Simulation summary

| formula | method | remark | adatom adsorption energy at the lower step edge, referenced to the isolated atom (negative if bound) [eV] |
|---|---|---|---|
| a single Cu adatom at a B step (with a triangular microfacet), with Sn in every second site of its edge, of Cu(111) | RPBE | the same calculation in r2SCAN+rVV10 missed its lab check on metal adatoms; the adatom is metastable, as it's lower once it enters or rearranges the surface; the added element's arrangement is assumed | -2.709 |